Simulation summary

r²SCAN+rVV10 predicts that a substitutional sodium impurity at the molybdenum site (NaMo) in molybdenite (MoS2) (P63/mmc) (remark: the spin is unsure; a lower state may be missing) has a number of unpaired spins in charge state -3 of 0.0.

rev-vdW-DF2//r²SCAN+rVV10 gives the etch step (*O)SiF3 + H2O(g) → *OH + SiF3(OH)(g) (H2O breaking the last Si-O back bond; once the site has reacted with 1 HF) on amorphous SiO2 surface with an OH density of 4.1 nm⁻² (initial first coordination shell of one Si: F at 1.56, 1.57, 1.57 Å and O at 1.59 Å, in-plane cell area 1.45 nm²) (remark: not checked against measurements; one patch of a glass that a learned potential made; one site of one small amorphous model; the surface is metastable, as it has a lower form) an E_ads of the reactant prior to reaction (more negative = stronger binding) of -0.75 eV, a net reaction energy including product desorption, relative to the separated reactants of 0.24 eV, a best-site net reaction energy including product desorption, relative to the separated reactants of 0.11 eV, a reaction energy from the separated reactants to the adsorbed products, before desorption of -0.64 eV and an energy to desorb the gaseous product of 0.88 eV.

r²SCAN+rVV10 gives the reaction N-H* + WOCl4 → N-WOCl3* + HCl on amorphous Si3N4 surface with 4.3 NH2 nm⁻² and 4.3 NH nm⁻² (slab cell with a surface area of 1.16 nm²) (remark: this method missed its lab check on barriers; its edge-sharing tetrahedra may be unusually reactive; one patch of a glass that a learned potential made; the saddle may be that of another motion; the slab has a lower form) an E_TS − E(separated reactants) of -0.58 eV.

ωB97M-V//ωB97X-D3(BJ) gives the gas-phase dissociative ionization e⁻ + ZnCl2(NMe3) → ZnCl(NMe3)⁺ + Cl + 2 e⁻ (remark: not checked against measurements) a 0 K thermochemical threshold energy of 10.44 eV.

optB88-vdW//r²SCAN+rVV10 gives Mo(CO)6 adsorbed on a full inhibitor layer of hexafluoroacetylacetone (enol) (bound by Hhfac + OH* → C5HO2F6* + H2O; 2.7 per nm²) on amorphous Al2O3 surface with an OH density of 7.2 nm⁻² (slab cell with a surface area of 1.11 nm²) (remark: not checked against measurements; one patch of a glass that a learned potential made; the slab has a lower form) a non-dissociative adsorption energy (negative if bound) of -0.69 eV.

scalar-relativistic Hartree-Fock predicts that a neutral Tc atom interacting with a neutral Ba atom in vacuum (ΔE = E_pair − ΣE_atom, lowest electronic state identified) (remark: not checked against measurements) has a potential energy of interaction with the atoms 0.8 Å apart of 671.3 eV, a potential energy of interaction with the atoms 0.9 Å apart of 430.1 eV, a potential energy of interaction with the atoms 1 Å apart of 280.4 eV, a potential energy of interaction with the atoms 1.1 Å apart of 181.8 eV, a potential energy of interaction with the atoms 1.2 Å apart of 119.0 eV and a potential energy of interaction with the atoms 1.3 Å apart of 78.45 eV.

scalar-relativistic MP2 gives a neutral Te atom interacting with a neutral Lu atom in vacuum (energies in the center-of-mass system, classical scattering by the repulsive branch of the lowest state identified) (remark: not checked against measurements) a cross section for momentum transfer at an energy of 100 eV of 5.64 Å², a cross section for momentum transfer at an energy of 300 eV of 3.60 Å² and a cross section for momentum transfer at an energy of 1000 eV of 2.04 Å².

scalar-relativistic LDA gives a neutral Li atom interacting with a neutral Ca atom in vacuum (ΔE = E_pair − ΣE_atom, lowest electronic state identified) (remark: not checked against measurements) a potential energy of interaction with the atoms 0.7 Å apart of 77.93 eV, a potential energy of interaction with the atoms 0.8 Å apart of 52.97 eV, a potential energy of interaction with the atoms 0.9 Å apart of 35.89 eV, a potential energy of interaction with the atoms 1 Å apart of 24.20 eV, a potential energy of interaction with the atoms 1.1 Å apart of 16.39 eV and a potential energy of interaction with the atoms 1.2 Å apart of 11.28 eV.